Au6SnGe (Pmm2); PET-OMAD-S (machine-learned potential); formation energy from the elements: -0.02 eV/atom
tetragonal Co2 Ni1 Pd1 (No. 123); PET-OMat-S (machine-learned potential); formation energy from the elements: 0.07 eV/atom
monoclinic Pt1 S4 W1 (No. 10); PET-OMat-S (machine-learned potential) (remark: doubtful: it includes the strain energy of another functional's geometry); formation energy from the elements: -0.29 eV/atom
orthorhombic O8 Si1 Sn1 Zr2 (No. 35); PBE (remark: doubtful: it includes the strain energy of another functional's geometry); formation energy from the elements: -2.56 eV/atom
tetragonal Lu1 Te2 (No. 129); r2SCAN+D4 (remark: doubtful: it includes the strain energy of another functional's geometry); formation energy from the elements: -1.18 eV/atom
Ca6SnBiN2 (Fm-3m); LDA; formation energy from the elements: -1.12 eV/atom
rhombohedral Al2 In1 N5 Sc2 (No. 166); PBE (remark: doubtful: it includes the strain energy of another functional's geometry); formation energy from the elements: -1.29 eV/atom
monoclinic Nb2 Pd1 Si4 Zr1 (No. 6); PBE (remark: doubtful: it includes the strain energy of another functional's geometry); formation energy from the elements: -0.51 eV/atom
orthorhombic Hf1 O4 Sn1 (No. 30); WC (remark: doubtful: it includes the strain energy of another functional's geometry); formation energy from the elements: -2.65 eV/atom
trigonal Al2 C4 Nb3 Ti3 (No. 156); r²SCAN; formation energy from the elements: -0.81 eV/atom
trigonal Re1 S1 Se1 (No. 164); rev-vdW-DF2; formation energy from the elements: -0.25 eV/atom
trigonal Bi1 Sb1 Te1 (No. 156); optB88-vdW (remark: doubtful: it includes the strain energy of another functional's geometry); formation energy from the elements: -0.08 eV/atom
rhombohedral Hf1 Li2 Mo1 O6 (No. 146); PBEsol; formation energy from the elements: -2.52 eV/atom
orthorhombic Al2 Ba1 Hf1 O6 (No. 44); LDA (remark: doubtful: it includes the strain energy of another functional's geometry); formation energy from the elements: -3.43 eV/atom
orthorhombic B4 Fe7 Mn1 (No. 35); revPBE (remark: doubtful: it includes the strain energy of another functional's geometry); formation energy from the elements: -0.26 eV/atom
tetragonal Bi2 O2 Te1 (No. 139); PBEsol (remark: doubtful: it includes the strain energy of another functional's geometry); formation energy from the elements: -0.97 eV/atom